Computed values

According to DD-r2SCAN, an oxygen–silicon divacancy in low quartz (silicon(IV) oxide) (net magnetization 0 μB (q = 0), 1 μB (q = -1), metastable geometry for q = -1) (remark: a lower electronic state was found; one vibration describes it poorly; such values missed their lab check) has a Huang-Rhys parameter for charge state 0, from the relaxed geometry of charge state -1 of 100, an effective vibrational quantum ħΩ at charge 0 along the generalized coordinate Q between charge states 0 and -1 of 41 meV, a Huang-Rhys parameter for charge state -1, from the relaxed geometry of charge state 0 of 330 and an effective vibrational quantum ħΩ at charge -1 along the generalized coordinate Q between charge states 0 and -1 of 14 meV.

At the DD-r2SCAN level, substitutional Si on the Hf site in monoclinic hafnium(IV) oxide (net magnetization 0 μB (q = 0), 1 μB (q = -1), metastable geometry for q = 0) (remark: one vibration describes it poorly; such values missed their lab check) shows a Huang-Rhys parameter for charge state 0, from the relaxed geometry of charge state -1 of 48, an effective vibrational quantum ħΩ at charge 0 along the generalized coordinate Q between charge states 0 and -1 of 42 meV and an effective vibrational quantum ħΩ at charge -1 along the generalized coordinate Q between charge states 0 and -1 of 31 meV.

At the r2SCAN level, substitutional As on the Si site in β-trisilicon tetranitride (net magnetization 1 μB (q = 0), 0 μB (q = -1), metastable geometry for q = -1) (remark: one charge is never the lowest (negative U); one vibration describes it poorly; such values missed their lab check) shows a Huang-Rhys parameter for charge state 0, from the relaxed geometry of charge state -1 of 34, an effective vibrational quantum ħΩ at charge 0 along the generalized coordinate Q between charge states 0 and -1 of 35 meV, a Huang-Rhys parameter for charge state -1, from the relaxed geometry of charge state 0 of 30, an effective vibrational quantum ħΩ at charge -1 along the generalized coordinate Q between charge states 0 and -1 of 34 meV, a full width at half maximum of the emission band at 0 K for electron capture at charge 0 of 0.47 eV and an emission bandwidth at 0 K for hole capture by a center of charge -1 of 0.55 eV.

According to HISS, substitutional P on the O site in corundum (aluminum(III) oxide) (net magnetization 0 μB (q = +3), 1 μB (q = +2), metastable geometry for q = +2) (remark: it has rearranged away from the named sites; one charge is never the lowest (negative U); one vibration describes it poorly; such values missed their lab check) has a Huang-Rhys parameter for charge state +3, from the relaxed geometry of charge state +2 of 34, an effective vibrational quantum ħΩ at charge +3 along the generalized coordinate Q between charge states +3 and +2 of 39 meV, a Huang-Rhys parameter for charge state +2, from the relaxed geometry of charge state +3 of 36, an effective vibrational quantum ħΩ at charge +2 along the generalized coordinate Q between charge states +3 and +2 of 51 meV, a full width at half maximum of the emission band at 0 K for electron capture at charge +3 of 0.56 eV and an emission bandwidth at 0 K for hole capture by a center of charge +2 of 0.57 eV.

At the HSE06 level, substitutional Ru on the Zr site in monoclinic zirconium(IV) oxide (P21/c) (net magnetization 1 μB (q = -3), 0 μB (q = -4), metastable geometry for q = -3) (remark: one charge is never the lowest (negative U); a lower electronic state was found; one vibration describes it poorly; such values missed their lab check) shows a Huang-Rhys parameter for charge state -3, from the relaxed geometry of charge state -4 of 53, an effective vibrational quantum ħΩ at charge -3 along the generalized coordinate Q between charge states -3 and -4 of 28 meV, a Huang-Rhys parameter for charge state -4, from the relaxed geometry of charge state -3 of 51 and an effective vibrational quantum ħΩ at charge -4 along the generalized coordinate Q between charge states -3 and -4 of 28 meV.

At the HSE06 level, substitutional Sn on the Ga site complexed with interstitial H in monoclinic indium gallium zinc oxide (InGaZnO4) (P2/m) (cation-ordered structure, total magnetic moment 1 μB for q = +1 and 0 μB for q = 0, metastable configuration at q = 0) (remark: one charge is never the lowest (negative U); the pair isn't bound at some charges; one vibration describes it poorly; such values missed their lab check) shows a Huang-Rhys parameter for charge state +1, from the relaxed geometry of charge state 0 of 49, an effective vibrational quantum ħΩ at charge +1 along the generalized coordinate Q between charge states +1 and 0 of 27 meV, an effective vibrational quantum ħΩ at charge 0 along the generalized coordinate Q between charge states +1 and 0 of 27 meV and an emission bandwidth at 0 K for hole capture by a center of charge 0 of 0.42 eV.